Simulation summary

Crystal	Symmetry	Case	Functional	Remark	Result
K2Cd(SeO3)2	R-3m, no. 166	electron carriers	r2SCAN with spin–orbit coupling	-	Seebeck coefficient S at T = 300 K and doping concentration 1e+18 cm⁻³ -458 μV/K; Seebeck coefficient S at T = 300 K and doping concentration 1e+19 cm⁻³ -264 μV/K; Seebeck coefficient S at T = 300 K and doping concentration 1e+20 cm⁻³ -103 μV/K; Seebeck coefficient S at T = 300 K and doping concentration 1e+21 cm⁻³ -91 μV/K
zircon-type scandium arsenate	I41/amd, no. 141	electron carriers	r2SCAN with spin–orbit coupling	-	Seebeck coefficient S at T = 300 K and doping concentration 1e+18 cm⁻³ -423 μV/K; Seebeck coefficient S at T = 300 K and doping concentration 1e+19 cm⁻³ -231 μV/K; Seebeck coefficient S at T = 300 K and doping concentration 1e+20 cm⁻³ -84 μV/K; Seebeck coefficient S at T = 300 K and doping concentration 1e+21 cm⁻³ -43 μV/K
SiOF2	Pnna	electrons	r2SCAN with spin–orbit coupling	-	Seebeck coefficient S at T = 300 K and doping concentration 1e+18 cm⁻³ -432 μV/K; Seebeck coefficient S at T = 300 K and doping concentration 1e+19 cm⁻³ -238 μV/K; Seebeck coefficient S at T = 300 K and doping concentration 1e+20 cm⁻³ -81 μV/K
Li2ZrF6	P-31m	holes	r2SCAN with spin–orbit coupling	The holes are so heavy that they may hop rather than move in bands, which the calculation assumes	Seebeck coefficient S at T = 300 K and doping concentration 1e+18 cm⁻³ 884 μV/K; Seebeck coefficient S at T = 300 K and doping concentration 1e+19 cm⁻³ 686 μV/K; Seebeck coefficient S at T = 300 K and doping concentration 1e+20 cm⁻³ 488 μV/K; Seebeck coefficient S at T = 300 K and doping concentration 1e+21 cm⁻³ 294 μV/K